formula	system	method	remark	segregation energy at the most stable site, relative to a substitutional site in bulk CoSi2 (negative = favorable segregation) [eV]
S on the Co site at the Σ11 (113)[1-10] symmetric tilt grain boundary in fluorite CoSi2	one solute atom per 0.94 nm²	DFT-r2SCAN	not checked against measurements; the solute relaxes over 1 Å off that site	-0.77